DFT results

methylated amorphous SiO2 with 2.8 × 10¹⁴ Si-CH3/cm² and 1.4 × 10¹⁴ OH/cm² (SiOCH model), tetrakis(dimethylamido)hafnium adsorbed, lateral cell area: 1.45 nm² by transition-state theory on optB88-vdW//r²SCAN+rVV10 (remark: not checked against measurements; one patch of a glass that a learned potential made; the slab may have a lower form) -> molecular desorption activation energy from the local Arrhenius slope at 250 °C 1.21 eV, log10(k_des/s⁻¹) for molecular desorption at 150 °C 7.8, log10(k_des/s⁻¹) for molecular desorption at 250 °C 10.5, log10(k_des/s⁻¹) for molecular desorption at 350 °C 12.4
amorphous ternary oxide containing gallium and zinc in a mole ratio of 5 to 1, Ga atom (bonded to 4 O; 3.49 Å from the defect) at an O vacancy (charge +2; the missing O was bonded to 1 Ga and 2 Zn; nearest metals Ga at 2.3 Å, Zn at 2.9 Å, Ga at 2.9 Å, Zn at 2.9 Å and Ga at 3.3 Å) by r2SCAN (remark: not checked against measurements; a learned potential made the glass; without the cell's charged background, about 0.2 eV higher per unit of positive charge; with the core hole its sign may differ) -> initial-state contribution to the Ga 1s binding energy shift from the average over Ga atoms in the defect-free film 0.31 eV, initial-state gallium 1s core-electron binding energy minus that of the same atom without the defect 0.15 eV
Ru substitution for Al at the (101)[010] symmetric tilt GB in CuAl2 (θ phase), 1 solute atom per 0.92 nm² by r2SCAN (remark: not checked against measurements; a lower structure of the clean boundary exists) -> Rice-Wang change in work of separation per solute atom, solute left in its as-cleaved position (negative if embrittling) 0.68 eV, change in ideal work of separation per area, solute remaining where cleavage leaves it 0.12 J/m^2, E(solute at its as-cleaved free-surface site) − E(solute substituted in bulk CuAl2) 0.15 eV
amorphous In-Ga-Zn oxide (In:Ga:Zn = 2:3:1), O atom (bonded to 2 In, 1 Ga and 1 Zn; 3.56 Å from the defect) at an O vacancy holding one H (charge -1; as H on metal; the missing O was bonded to 2 In, 1 Ga and 1 Zn; nearest metals In at 1.5 Å, In at 1.8 Å, In at 2.6 Å, In at 2.8 Å and Ga at 3.4 Å) by HSE06 on r²SCAN geometries (remark: such values missed their lab check; a learned potential made the glass; metals trap two of the electrons, and in HSE06 such forms are almost never as stable as charge +1) -> ¹⁷O NMR quadrupolar coupling parameter C_Q 3.55 MHz